First-principles data

RPBE-D3//r2SCAN+rVV10 run on Ti(OtBu)4 adsorbed on hydroxylated α-Al2O3(0001), with 15.3 bridging OH per nm², coverage 0.73 per nm², intact (remark: not checked against measurements) finished: ΔE_ads (negative means binding) = -1.19 eV
HSE06-D3//r2SCAN+rVV10 run on HNMe2 adsorbed on β-Si3N4(0001) with 6.0 F and 6.0 NH per nm², intact molecule, surface coverage 0.67 nm^-2 (remark: not checked against measurements) finished: ΔE_ads (negative means binding) = -0.55 eV